Simulation summary

amorphous Ga2O3, Ga atom (bonded to 5 O at 1.87 to 2.06 Å), defect-free, quenched sample 2
functional: HSE06 on r2SCAN geometries
remark: such values missed their lab check; a learned potential made the glass
⁷¹Ga quadrupole coupling C_Q (eQV_zz/h): 10.2 MHz

low-density a-InGaZnO4 model with ρ = 5.53 g·cm⁻³, Ga atom (with a share of the trapped electrons; neighbours O at 1.84, 1.92 and 1.92 Å; nearest metal Zn at 2.51 Å; 1.67 Å from the defect) at an O vacancy (charge 0; the missing O was bonded to 1 In, 2 Ga and 1 Zn; nearest metals Ga at 1.7 Å, Zn at 1.8 Å, In at 2.4 Å, Ga at 2.5 Å and Ga at 3.4 Å)
functional: r²SCAN
remark: such values missed their lab check; a learned potential made the glass
⁷¹Ga quadrupole coupling C_Q (eQV_zz/h): 25.6 MHz
quadrupolar asymmetry parameter ηQ: 0.53